DFT results

crystal & case & method & remark & Bader charge of C (ground state) [e] & Bader charge of C (with the core hole, counting its charge) [e] & adsorbate's gain of Bader electrons with the core hole (which overstates the charge transfer) \\
\hline
Si0.5Ge0.5(100)-(2×1), with one H on each dimer atom & C atom (in C4H10AlO; bonded to 3 H and C; one of 2 alike) of the adsorbed product of the step Si-H* + AlMe2(OiPr) → Si-AlMe(OiPr)* + CH4, coverage 0.82 per nm² & r²SCAN on r²SCAN+rVV10 geometries & one random arrangement of the alloy; the product may have lower forms & 0.01 & -1.11 & 0.11 \\